rhombohedral Bi3Sb5 (space group R3m), under biaxial strain of -0.75% in the (0001) plane / GGA-PBEsol / volume: 31.6 Å³/atom
Ca3Mn4Pb4 (space group I-42m) / GGA-PBE / volume: 24.8 Å³/atom